orthorhombic Cs2CuLiMg2Te4 (C222, orthorhombic) by r2SCAN+rVV10 -> volume 32.0 Å³ per atom
trigonal AlGa2Ni3 (P-3m1, trigonal) by DFT (r2SCAN) -> volume 11.8 Å³ per atom
hexagonal Ir7Ta (P-6m2, hexagonal) by DFT (r2SCAN) -> volume 14.6 Å³ per atom
hexagonal AgAsBa2Se (P6_3/mmc, hexagonal) by r2SCAN+rVV10 -> volume 30.7 Å³ per atom
rhombohedral O7Ti2Tl6 (R-3, rhombohedral) by r2SCAN+rVV10 -> volume 18.3 Å³ per atom
orthorhombic Ba3Ge4Se (Pnma, orthorhombic) by r2SCAN+rVV10 -> volume 31.6 Å³ per atom
Li8ThTe6 (R-3) by r2SCAN+rVV10 -> volume 25.4 Å³ per atom
Lu17Al15O48 (P-1) by HSEsol -> volume 9.9 Å³ per atom